When RuCoNiAl3 [P4mm] (under biaxial strain of +2% in the (110) plane) is calculated with DFT-LDA, the calculated band gap is 0.0 eV.

When Ga2Al2PBi3 [P3m1] is calculated with PBE0 (remark: doubtful: the k-mesh, or the interpolation on it, may be too coarse), the calculated band gap is 0.5 eV.